{"compound": "NaO2Cl", "space_group": "C2/c", "system": "+1% uniaxial strain along [001]", "method": "DFT (LDA)", "orientationally averaged electronic relative permittivity εr,∞": 2.746, "isotropically averaged refractive index n(λ → ∞)": 1.657}
{"compound": "BaPbO3", "space_group": "R-3", "method": "DFT-r2SCAN", "orientationally averaged electronic relative permittivity εr,∞": 4.477, "isotropically averaged refractive index n(λ → ∞)": 2.116}
{"compound": "InGaAl4P2Sb4", "space_group": "Cm", "method": "GAM", "remark": "doubtful", "orientationally averaged electronic relative permittivity εr,∞": 12.36, "isotropically averaged refractive index n(λ → ∞)": 3.516}
{"compound": "Sc2GaAl2N5", "space_group": "R3m", "system": "with the lattice vectors of Sc2InAl2N5", "method": "EV93", "orientationally averaged electronic relative permittivity εr,∞": 8.262, "isotropically averaged refractive index n(λ → ∞)": 2.874}
{"compound": "Pb4CaTe5", "space_group": "I4/mmm", "method": "DFT-PBEsol", "remark": "doubtful", "orientationally averaged electronic relative permittivity εr,∞": 23.04, "isotropically averaged refractive index n(λ → ∞)": 4.800}
{"compound": "Sr2Na2AsPO8", "space_group": "Amm2", "method": "r2SCAN+D3(BJ)", "orientationally averaged electronic relative permittivity εr,∞": 2.633, "isotropically averaged refractive index n(λ → ∞)": 1.623}
{"compound": "Al2SSe2", "space_group": "Cm", "method": "DFT-PBEsol", "remark": "doubtful", "orientationally averaged electronic relative permittivity εr,∞": 5.930, "isotropically averaged refractive index n(λ → ∞)": 2.435}
{"compound": "ScAgSe2", "space_group": "R3m", "system": "+3% [0001] uniaxial strain, lateral dimensions fixed", "method": "DFT-PBEsol", "remark": "doubtful", "orientationally averaged electronic relative permittivity εr,∞": 10.39, "isotropically averaged refractive index n(λ → ∞)": 3.224}
{"compound": "AuScO2", "space_group": "R-3m", "method": "DFT-r2SCAN", "orientationally averaged electronic relative permittivity εr,∞": 6.625, "isotropically averaged refractive index n(λ → ∞)": 2.574}
{"compound": "Fr2Ag2TiTe4", "space_group": "C222", "method": "DFT-PBEsol", "remark": "doubtful", "orientationally averaged electronic relative permittivity εr,∞": 7.010, "isotropically averaged refractive index n(λ → ∞)": 2.648}
{"compound": "Cs2Pd2PtSe4", "space_group": "Fmmm", "system": "under biaxial strain of +1.5% in the (010) plane, other dimensions fixed", "method": "DFT-PBEsol", "remark": "doubtful", "orientationally averaged electronic relative permittivity εr,∞": 7.092, "isotropically averaged refractive index n(λ → ∞)": 2.663}
{"compound": "FrCsAgGaF6", "space_group": "F-43m", "method": "r2SCAN+D3(BJ)-ATM", "orientationally averaged electronic relative permittivity εr,∞": 2.592, "isotropically averaged refractive index n(λ → ∞)": 1.610, "ne − no": 0.000}